Computed values

HSE06 ΔSCF on r2SCAN geometries gives the V_O defect in zircon-type hafnium(IV) silicate (charge 0, atom: Si with 3 O at 1.68 Å, 1.4 Å from the defect) (remark: such values missed their lab check; the frozen core may make Si's shifts 10 to 20% too large) a core-level Si 2p binding-energy shift (relative to the perfect crystal) of -1.19 eV. HSE06 hybrid DFT predicts that the F_O defect in a-In-Zn-O (In/Zn = 1/5) (E_F = E_C, relative to ½F2 and ½O2, O site bonded in the pristine host to Zn at 2.02, 2.04 and 2.05 Å and In at 2.30 Å) (remark: a learned potential made the glass; not checked against measurements; one site in one model; the ion has left its site, so it's more like an interstitial near a neutral vacancy) has a formation energy (charge -1) of 0.41 eV. LAK on r2SCAN geometries gives an In atom (neighbours O at 2.08, 2.09, 2.14, 2.18 and 2.19 Å; nearest metal Zn at 3.07 Å; 4.25 Å from the defect) at interstitial H (charge 0; as H on metal; nearest metals Zn at 1.7 Å, In at 2.3 Å, Zn at 2.4 Å, Zn at 2.6 Å and In at 3.2 Å) in amorphous ternary oxide containing indium and zinc in a mole ratio of 2 to 1 (remark: a learned potential made the glass; the structure isn't a minimum in HSE06; this form is never the stable one in HSE06) a net s spin on the atom (in its PAW sphere) of -0.002 electrons, a net p spin on the atom (in its PAW sphere) of -0.001 electrons and a net d spin on the atom (in its PAW sphere) of 0.001 electrons. r2SCAN on r2SCAN+rVV10 geometries gives a freestanding (101)-oriented ZrO2 thin film 7 cation layers thick, cut from the ferroelectric orthorhombic Pca2_1 phase (polar axis along c, clean surfaces) (remark: not checked against measurements; it may have no barrier to the lower form; only metastable) a vacuum level at the polarization's positive face minus that at its negative face of -1.42 eV. harmonic transition-state theory on rev-vdW-DF2 predicts that the reaction CHC(O)O* → CO2* + CH* on Rh(211) (remark: this method missed its lab check on barriers) has a log10 of the forward rate constant in s⁻¹ (200 °C) of 6.4, a log10 of the forward rate constant in s⁻¹ (300 °C) of 7.6, a log10 of the forward rate constant in s⁻¹ (400 °C) of 8.4 and a log10 of the backward rate constant in s⁻¹ (300 °C, per site at unit coverages) of 1.0. r2SCAN+rVV10 with spin–orbit coupling gives N_Se in freestanding 1L WSe2 (2H phase, biaxial strain ε = +4%) (remark: such values missed their lab check) a transition level above valence band (+1/0) of -0.17 eV, a transition level below conduction band (+1/0) of 1.14 eV, a transition level relative to the vacuum level (+1/0) of -5.44 eV, a transition level above valence band (0/-1) of 0.63 eV, a transition level below conduction band (0/-1) of 0.33 eV and a transition level relative to the vacuum level (0/-1) of -4.63 eV. r2SCAN meta-GGA predicts that InGaZnO4:Tl (R3m, 11.1% substitution on the In site, [Tl] = 1.4×10²¹ cm⁻³) (crystalline, Ga and Zn in distinct layers, ordered neutral dopants, lattice constants fixed at pristine r2SCAN values, SOC neglected) (remark: not checked against measurements) has a shift of the valence band edge on doping (aligned at the host's cores) of 0.009 eV, a spectral weight kept by the valence band edge of 99 %, a share of the valence band edge on Tl of 0.2 %, a shift of the conduction band edge on doping (aligned at the host's cores) of -0.119 eV, a spectral weight kept by the conduction band edge of 98 % and a share of the conduction band edge on Tl of 7.4 %. HSE06-D3(BJ)//r2SCAN+rVV10 predicts that the reaction O-H* + (O)2Sn(NMe2)2* → (O)3Sn(NMe2)* + HNMe2 (later ligand exchange; following O-H* + Sn(NMe2)4 → O-Sn(NMe2)3* + HNMe2 and then O-H* + O-Sn(NMe2)3* → (O)2Sn(NMe2)2* + HNMe2; the grafted Sn is bonded to two O of the surface) on OH-terminated amorphous SiO2 (4.1 OH/nm²) (surface cell area 1.45 nm²) (remark: r2SCAN+rVV10 missed its lab check on barriers; may be largely strain; one patch of a glass that a learned potential made) has an activation barrier of 0.38 eV, a reverse barrier (from the adsorbed products) of 1.12 eV and an overall barrier (largest rise from any state to a later one, desorption included) of 1.40 eV. r2SCAN meta-GGA predicts that the Sn_i defect in monoclinic hafnium(IV) oxide (space group P21/c) (in the lowest-energy configuration along its migration path) (remark: not checked against measurements) has a relaxation volume (charge 0) of 20.1 Å³. DLPNO-CCSD(T)/CBS//B3LYP-D4 plus ωB97M-V/SMD solvation predicts that the reaction of HF with Si(SiH3)(OSiH3)3 in water to give SiF(OSiH3)3 and SiH4 (pure water as a continuum only, non-dissociated solutes at 1 mol/L) (remark: checked against only a few measurements; the continuum hydrates HF too weakly) has a Gibbs energy of reaction at 25 °C of -154.7 kJ/mol. r2SCAN meta-GGA gives the H_i–Pt_Si pair in elemental silicon (defect charge of -1) (remark: such values missed their lab check; the ground state's spin is unsure; one k-point can split like atoms by about 0.3 eV; the frozen core may make Si's shifts 10 to 20% too large) an initial-state Si 2p binding-energy shift from the perfect crystal (one atom 2.2 Å from the defect's centre) of -0.72 eV, an initial-state Si 2p binding-energy shift from the perfect crystal (mean over 2 atoms 2.3 Å from the defect's centre) of -0.11 eV, an initial-state Si 2p binding-energy shift from the perfect crystal (one atom 3.1 Å from the defect's centre) of -0.44 eV, an initial-state Si 2p binding-energy shift from the perfect crystal (one atom 3.2 Å from the defect's centre, the lower in value of 2 sorts there) of -0.72 eV, an initial-state Si 2p binding-energy shift from the perfect crystal (mean over 2 atoms 3.2 Å from the defect's centre, the higher in value of 2 sorts there) of -0.34 eV and an initial-state Si 2p binding-energy shift from the perfect crystal (mean over 2 atoms 3.6 Å from the defect's centre) of -0.24 eV. CCSD(T)//PBE0-D3(BJ) gives the gas-phase reaction Sn(NH2)(NMe2)3 → Sn(NMe2)3 + NH2 (remark: not checked against measurements) a bond dissociation enthalpy at 298 K of 294.4 kJ/mol.